DFT results

diamond cubic Si (Fd-3m, No. 227), divacancy (v_Si–v_Si), charge +1, spin 1/2, about C2h symmetry, nucleus: Si with 4 Si at 2.35 to 2.38 Å, 3.81 Å from the atom with the most spin, mean of 4 alike | PBEsol on HSE06 geometries (remark: the ground state is unsure; not the lowest state that a search found; the isotropic part lacks core polarization) | isotropic ²⁹Si hyperfine coupling a -11.5 MHz | axial ²⁹Si hyperfine coupling b (A∥ = a + 2b) -1.53 MHz